DFT results

NaYIn2Cl6 (R3) by HSE06 → lowest optical phonon frequency at Γ (imaginary shown as negative) 31.76 1/cm
tetragonal ThSiSe (I4/mmm, no. 139), +1.5% shear strain between [110] and [001] by r²SCAN → lowest optical phonon frequency at Γ (imaginary shown as negative) -199.2 1/cm
orthorhombic ordered SrNiSi2.5Ge0.5 (Amm2, no. 38), at 2 GPa by MACE-MPA-0 (machine-learned potential) → lowest optical phonon frequency at Γ (imaginary shown as negative) 103.5 1/cm
MoN (P63/mmc), -1.2% biaxial strain in the (10-10) plane by r²SCAN → lowest optical phonon frequency at Γ (imaginary shown as negative) 117.0 1/cm
RbO4Cl (I-42m) by r²SCAN → lowest optical phonon frequency at Γ (imaginary shown as negative) 29.77 1/cm
tetragonal CdBe4Te5 (I-4m2, no. 119) by r²SCAN → lowest optical phonon frequency at Γ (imaginary shown as negative) 40.91 1/cm
monoclinic Rb2AgTlI4 (P2/m, no. 10), on the lattice of Rb2KTlI4 by LDA → lowest optical phonon frequency at Γ (imaginary shown as negative) -44.85 1/cm
tetragonal ZnAl2SnAs4 (I-42m, no. 121) by PBEsol → lowest optical phonon frequency at Γ (imaginary shown as negative) 74.27 1/cm
monoclinic ZnCu2GeTeSe3 (Cm, no. 8) by PET-OMat-S+D3(BJ) (machine-learned potential) → lowest optical phonon frequency at Γ (imaginary shown as negative) 48.79 1/cm
rhombohedral ZnIn2PbCl6 (R3, no. 146) by PET-MAD-S 1.6 (machine-learned potential) → lowest optical phonon frequency at Γ (imaginary shown as negative) 17.71 1/cm
Na2RbPS4 (I-42m) by PBEsol → lowest optical phonon frequency at Γ (imaginary shown as negative) 55.79 1/cm, average high-frequency dielectric constant 3.694, directionally averaged long-wavelength refractive index 1.922, signed birefringence (n_ε − n_ω) 0.013
CuAlHf2O6 (R3), at 8 GPa by PET-OMat-S (machine-learned potential) → lowest optical phonon frequency at Γ (imaginary shown as negative) 87.37 1/cm
orthorhombic Rh2Ni3 (Immm, no. 71), -1.5% biaxial strain in the (100) plane, other dimensions held by SevenNet-l3i5 (machine-learned potential) → lowest optical phonon frequency at Γ (imaginary shown as negative) 94.22 1/cm
L12 TiAl3 (Pm-3m) by HSE06 → lowest optical phonon frequency at Γ (imaginary shown as negative) 268.5 1/cm
monoclinic BaSn2O3 (C2/c, no. 15), +1.5% shear strain between [001] and [010] by PBEsol → lowest optical phonon frequency at Γ (imaginary shown as negative) 41.72 1/cm, average high-frequency dielectric constant 6.203, directionally averaged long-wavelength refractive index 2.491
trigonal BaCa2MgSi2O8 (P-3, no. 147) by SevenNet-l3i5 (machine-learned potential) → lowest optical phonon frequency at Γ (imaginary shown as negative) 73.87 1/cm